Calculated properties

formula; system; functional; remark; common logarithm of the rate coefficient in s⁻¹ for reaction from the adsorbed state at T = 300 °C; common logarithm of the rate coefficient in s⁻¹ for reaction from the adsorbed state at T = 400 °C
amorphous SiO2 with 4.1 OH per nm²; reaction O-H* + SiI4 → O-SiI3* + HI (first ligand exchange), 1.45 nm² cell; transition-state theory on rev-vdW-DF2//r2SCAN+rVV10; "r2SCAN+rVV10 missed its lab check on barriers; one patch of a glass that a learned potential made"; 1.8; 3.3